First-principles data

At the rev-vdW-DF2//r2SCAN+rVV10 level, the reaction BuSH → SBu* + H* (by S-H scission, opening one of the surface's Si-O bonds; BuSH = butanethiol) on a-SiO2 slab with 4.1 surface OH per nm² (simulation cell cross-section 1.45 nm²) (remark: not checked against measurements; one patch of a glass that a learned potential made; the slab has a lower form) shows an adsorbed-product state energy with respect to the isolated reactants of -0.24 eV.
According to r2SCAN+rVV10, the reaction triazole → C2H3N3* (with its ring open; triazole = 1,2,4-triazole) on bare Mo(110) surface (simulation cell cross-section 1.12 nm²) (remark: not checked against measurements) has a reaction energy with the products still adsorbed and the surface annealed, referenced to the separated reactants of -4.49 eV.
At the RPBE//rev-vdW-DF2 level, CHC(a) → C2(a) + H(a) on the Ru(0001) facet (remark: not checked against measurements) shows an energy of reaction with all species adsorbed separately of 0.55 eV.